{"formula": "a-Ga-Zn-O (cation ratio Ga:Zn = 5:1)", "case": "O atom (bonded to 3 Ga; 3.92 Å from the defect) at an O vacancy holding one H (charge -1; as H on metal; the missing O was bonded to 3 Ga; nearest metals Ga at 1.5 Å, Ga at 1.7 Å, Ga at 1.9 Å, Ga at 3.3 Å and Ga at 3.5 Å)", "xc": "LAK on r2SCAN geometries", "remark": "such values missed their lab check; a learned potential made the glass; metals trap two of the electrons, and in HSE06 such forms are almost never as stable as charge +1", "quadrupole coupling C_Q of ¹⁷O [MHz]": 6.06}
{"formula": "bare Cu(111)", "case": "bis(ethylcyclopentadienyl)ruthenium adsorbed on a full inhibitor layer of ethanol (bound by EtOH → C2H5O* + ½ H2; 4.7 per nm²), less one molecule per cell,, 1.48 nm² cell, gas at 10 Pa", "xc": "transition-state theory on optB88-vdW//r2SCAN+rVV10", "remark": "not checked against measurements; with estimated vibrations", "log10 of the equilibrium fractional coverage by the intact molecule, ignoring reactions (250 °C)": -6.2}
{"formula": "H diffusion along the (11-22)[1-100] symmetric tilt grain boundary in hcp Ru", "xc": "GGA-PBEsol", "remark": "the same calculation in r2SCAN missed its lab check", "segregation energy from its most stable site in bulk Ru (negative if bound) [eV]": -0.13}
{"formula": "gaseous SH", "case": "name: sulfanyl radical", "xc": "r2SCAN-D4//ωB97X-D3(BJ)", "remark": "this method's mean absolute error is over its lab check's limit", "adiabatic electron affinity [eV]": 2.21}
{"formula": "Cu_Ta defect 3.3 Å beneath the Si-terminated (10-12) surface of TaSi2", "xc": "rev-vdW-DF2", "remark": "this method missed its lab check on pure metals", "substitution energy (Cu taken from solid Cu, Ta returned to solid Ta) [eV]": 2.69, "segregation energy (from the like site 4.2 Å deep, negative if this site is favored) [eV]": -0.62}
{"formula": "wurtzite AlN:Zr with 6.25% cation-site substitution and 2.08% of cation sites vacant for charge compensation", "case": "(0001) thin film under -3% biaxial strain, one quasirandom Al44Zr3N48 supercell", "xc": "r2SCAN+rVV10", "remark": "not checked against measurements", "longitudinal sound speed along c at open circuit [km/s]": 10.54}
{"formula": "gas-phase reaction SeH(NHMe) → Se + MeNH2", "xc": "ωB97M-V//PBE0-D3(BJ)", "remark": "not checked against measurements", "reaction enthalpy at 298 K [kJ/mol]": 113.8, "Gibbs energy of reaction at 298 K and 1 bar [kJ/mol]": 78, "Gibbs energy of reaction at 500 K and 1 bar [kJ/mol]": 54, "Gibbs energy of reaction at 700 K and 1 bar [kJ/mol]": 31}
{"formula": "gaseous Cu(CO)⁻", "case": "singlet, in loosely held pieces, anion of: carbonylcopper", "xc": "ωB97X-D3(BJ)", "remark": "a ground state's spin is unsure", "harmonic wavenumber (mode 1 of 3 in ascending order) [cm-1]": 20, "harmonic wavenumber (mode 2 of 3 in ascending order) [cm-1]": 119, "harmonic wavenumber (mode 3 of 3 in ascending order) [cm-1]": 2197}
{"formula": "an isolated pair of neutral Mn and Ga atoms", "case": "lowest electronic state found, relative to the separate atoms", "xc": "scalar-relativistic PBE0", "remark": "not checked against measurements", "interaction energy (1.2 Å apart) [eV]": 39.73, "interaction energy (1.3 Å apart) [eV]": 25.27, "interaction energy (1.4 Å apart) [eV]": 16.16, "interaction energy (1.5 Å apart) [eV]": 10.32, "interaction energy (1.6 Å apart) [eV]": 6.514, "interaction energy (1.8 Å apart) [eV]": 2.398}
{"formula": "isolated neutral Ga–Kr diatomic system", "case": "lowest-energy state found, with respect to the isolated atoms", "xc": "scalar-relativistic r2SCAN", "remark": "not checked against measurements", "interaction energy (0.25 Å apart) [eV]": 11295.0, "interaction energy (0.3 Å apart) [eV]": 7327.4, "interaction energy (0.35 Å apart) [eV]": 4877.2, "interaction energy (0.4 Å apart) [eV]": 3407.3, "interaction energy (0.45 Å apart) [eV]": 2440.0, "interaction energy (0.5 Å apart) [eV]": 1778.7}
{"formula": "Al(C2H5)3I adsorbed on θ-CuAl2(001) with Al termination", "xc": "rev-vdW-DF2", "remark": "this method missed its lab check", "formation energy (against Al(s), CH4(g), HI(g) and H2(g)) [eV]": 1.61}
{"formula": "amorphous indium gallium zinc oxide with an atomic ratio of In:Ga:Zn = 2:1:1", "case": "Zn atom (bonded to 4 O; 2.53 Å from the defect) at interstitial H (charge -1; as H on metal; nearest metals Ga at 1.8 Å, In at 2.0 Å, Zn at 2.5 Å, In at 3.1 Å and Ga at 3.2 Å)", "xc": "r²SCAN", "remark": "not checked against measurements; a learned potential made the glass; usually not the lowest form at this charge; without the cell's charged background, about 0.2 eV higher per unit of positive charge; with the core hole its sign may differ", "initial-state Zn 1s binding-energy shift (relative to its element's mean in the defect-free film) [eV]": 0.14, "initial-state Zn 1s binding-energy shift (relative to the same atom without the defect) [eV]": -0.09}
{"formula": "wurtzite-type GaN with zinc substituted on 8.33% and niobium on 4.17% of the cation sites", "case": "stress-free, single Ga42Zn4Nb2N48 special quasirandom structure, lowest-barrier path found without constraints for polarization reversal in 48 formula units", "xc": "HSE06 on r2SCAN+rVV10 geometries", "remark": "not checked against measurements", "switching barrier [meV per formula unit]": 104.0}
{"formula": "amorphous In-Ga-Zn oxide (In:Ga:Zn = 3:1:2)", "case": "In atom (bonded to 5 O; 2.65 Å from the defect) at interstitial H (charge -1; as a hydroxyl; nearest metals In at 2.6 Å, In at 2.7 Å, In at 3.0 Å, In at 3.0 Å and In at 3.1 Å)", "xc": "HSE06 on r2SCAN geometries", "remark": "such values missed their lab check, which had only other elements; a learned potential made the glass; the structure isn't a minimum in HSE06; it may ionize in a larger cell; metals trap two of the electrons, and in HSE06 such forms are almost never as stable as charge +1; includes a lasting rearrangement of the glass", "quadrupole coupling C_Q of ¹¹⁵In [MHz]": 206}
{"formula": "gaseous RuCl3⁺", "case": "triplet, cation of: ruthenium trichloride", "xc": "ωB97M-V//ωB97X-D3(BJ)", "electronic energy of the quintet relative to the triplet [eV]": 0.16}
{"formula": "freestanding monolayer h-BN with adsorbed O3", "case": "molecularly adsorbed at 0.74 per nm²", "xc": "HSE06-D3//r2SCAN+rVV10", "remark": "not checked against measurements", "adsorption energy (negative if bound) [eV]": -0.12}
{"formula": "the aqueous cleavage of the Si-O bond of Si(OSiH3)2(OH)-OSiH3 (a cluster model of SiO2) by NH2O⁻", "case": "3 further explicit waters, etchant at 1 mol/L, associative path", "xc": "ωB97M-V/SMD//B3LYP-D4", "remark": "this method missed its lab check; B3LYP-D4 and ωB97M-V disagree, so the saddle may be misplaced; a lower path may exist", "gas-phase electronic part of the Gibbs energy barrier at 25 °C [kJ/mol]": 57.7, "continuum solvation part of the Gibbs energy barrier at 25 °C [kJ/mol]": -16.8, "zero-point part of the Gibbs energy barrier at 25 °C [kJ/mol]": 7.5, "thermal enthalpy part of the Gibbs energy barrier at 25 °C [kJ/mol]": -7.9, "entropic (-TΔS) part of the Gibbs energy barrier at 25 °C [kJ/mol]": 22.2}
{"formula": "gas-phase dissociative ionization e⁻ + RuCpEt(CO) → RuCp(CO)⁺ + C2H5 + 2 e⁻", "xc": "B2GP-PLYP-D3(BJ)//ωB97X-D3(BJ)", "remark": "not checked against measurements", "thermochemical threshold energy at 0 K [eV]": 9.55}
{"formula": "amorphous In-Ga-Zn oxide (In:Ga:Zn = 5:1:6)", "case": "O atom (neighbours In at 2.09 Å (which has 4 O), In at 2.15 Å (5 O), In at 2.21 Å (5 O), In at 2.44 Å (6 O); 1.77 Å from the defect) at an O vacancy (charge +2; the missing O was bonded to 4 In; nearest metals In at 1.7 Å, In at 2.1 Å, In at 2.3 Å, In at 2.5 Å and Zn at 3.2 Å), 1 eV broadening, energy scale calibrated to ZnO's measured peak", "xc": "r2SCAN with a full core hole", "remark": "such values missed their lab check; a learned potential made the glass; includes a lasting rearrangement of the glass", "peak energy of the O K-edge absorption (5th of 5 peaks) [eV]": 544.5}
{"formula": "thermal ALD of Al3Sc on Al/Sc-terminated Al3Sc(111) using Sc(acac)3 followed by Al(CH3)3", "case": "doses: 10 Pa for 2 s then 100 Pa for 10 s, with 5 s purges, acac: acetylacetonate", "xc": "a mean-field microkinetic model on optB88-vdW//rev-vdW-DF2 (worse than guessing on published processes)", "remark": "this model missed its lab check; the model has no sink for the precursor's carbon, so any that stays limits growth; no growth of Al3Sc, with solid C favoured; that may be false, as this functional puts deposition too far uphill; not yet steady", "net Al growth per cycle (300 °C) [atoms/nm²]": 0.080, "net Sc growth per cycle (300 °C) [atoms/nm²]": 0.00}
{"formula": "[InCl2(H2O)4]⁺(aq) + Cl⁻(aq) ⇌ [InCl3(H2O)3](aq) + H2O", "xc": "DLPNO-CCSD(T)/CBS//B3LYP-D4 plus ωB97M-V/SMD solvation with no outer waters", "remark": "the same calculation in ωB97M-V/SMD missed its lab check; the method's mean absolute error on like measurements is 9.5 log units", "log10 of the binding constant at 25 °C": 10.3}
{"formula": "polar orthorhombic (Pca21) HfO2 with Sr on 6.25% of the cation sites and compensating vacancies on 3.12% of the O sites", "case": "(111) thin film under 0% biaxial strain, one quasirandom Hf30Sr2O62 supercell", "xc": "r²SCAN", "remark": "not checked against measurements", "lattice constant a [Å]": 5.272, "lattice constant b [Å]": 5.036, "lattice constant c [Å]": 5.112}
{"formula": "amorphous MoO3 with 4.1 OH per nm² (a model of molybdenum's native oxide)", "case": "tetrakis(dimethylamido)hafnium adsorbed on a full inhibitor layer of (dimethylamino)trimethylsilane (bound by SiMe3(NMe2) + H* → SiC3H9* + C2H7N; 2.7 per nm²), 1.46 nm² cell", "xc": "r2SCAN+rVV10", "remark": "not checked against measurements; one patch of a glass that a learned potential made", "molecular adsorption energy (negative if bound) [eV]": -0.81}
{"formula": "rutile TiO2 with 7 Sn for Ti in 8 formula units", "case": "one quasi-random cell, stress-free, space group Immm, the ideal rutile cell's axes a ≤ b, single domain at 0 K and fixed strain", "xc": "GGA-PBEsol", "remark": "the same calculation in r2SCAN+rVV10 missed its lab check; undoped rutile TiO2 comes out much too soft", "mean static permittivity": 17.5, "static permittivity along a": 19.1, "static permittivity along b": 19.1, "static permittivity along c": 14.5}